## wurtzite AlN, phosphorus incorporated on the aluminum sublattice (P$_{\mathrm{Al}}$), charge -3, spin 1/2, about C1 symmetry, nucleus: Al with 4 N at 1.86 to 1.96 Å and 1 P at 2.43 Å, 2.43 Å from the atom with the most spin
HSE06 results
remark: this charge is never the stable one; the isotropic part lacks core polarization
²⁷Al Fermi contact coupling A$_{iso}$: 29.1 MHz
²⁷Al dipolar hyperfine coupling b (A$_{∥}$ = a$_{iso}$ + 2b): 9.00 MHz

## sapphire (Al$_{2}$O$_{3}$), oxygen self-interstitial (O$_{\mathrm{i}}$), charge +2, spin 1, about C1 symmetry, nucleus: Al with 6 O at 1.77 to 1.94 Å, 1.87 Å from the atom with the most spin
PBEsol on HSE06 geometries results
remark: a lower, rearranged state exists; the ground state is unsure; the isotropic part lacks core polarization
²⁷Al Fermi contact coupling A$_{iso}$: -5.53 MHz
²⁷Al dipolar hyperfine coupling b (A$_{∥}$ = a$_{iso}$ + 2b): 1.69 MHz